DFT results

When the reaction C3H8ClSi* + H2 → SiMe3Cl + H* at a full inhibitor layer of chlorotrimethylsilane (bound by SiMe3Cl → SiC3H8Cl* + ½ H2; 1.9 per nm²) on clean ruthenium (0001) surface (supercell area of 1.57 nm²) is calculated with r2SCAN+rVV10 (remark: some of the layer's molecules broke further as it was packed; the reference surface relaxed to a lower form; the surface rearranged as it relaxed), the atoms-in-molecules (AIM) charge of the reacting C atom at the transition state is -0.99 e and the atoms-in-molecules (AIM) charge of the reacting Cl atom at the transition state is -0.75 e.

When the reaction Mo(cht)(CO)3 → Mo(cht)(CO)2* + CO* (Mo(cht)(CO)3 = tricarbonyl(cycloheptatriene)molybdenum) at a full inhibitor layer of aniline (bound by aniline → C6H6N* + ½ H2; 2.6 per nm²), less one molecule per cell, on bare Mo(110) (1.54 nm² cell) is calculated with r2SCAN+rVV10 (remark: a spectator ligand has slipped on or left its metal; an unconfirmed saddle), the atoms-in-molecules (AIM) charge of the reacting C atom at the transition state is -0.27 e.